Calculated properties

r2SCAN+rVV10 gives C30H44N2O4 in P-1 a volume of 8.2 Å3/atom.
r2SCAN meta-GGA predicts that SrLaN4 in C2 has a volume of 14.9 Å3/atom.